Simulation summary

DFT (r2SCAN) gives Ba₄CrO₁₂Pb₃ (P2/m) a largest atomic spin magnetic moment of 2.060 μB. DFT (r2SCAN) gives V5O12 (C2) (on the lattice of Nb5O12) a largest atomic spin magnetic moment of 0.606 μB. r2SCAN+rVV10 predicts that CdSn3Cu2O6 (P4mm) (remark: doubtful) has a largest atomic spin magnetic moment of 0.217 μB. PBE+U gives Ga₂Gd₃Zn₆ (I4mm) a largest atomic spin magnetic moment of 7.040 μB.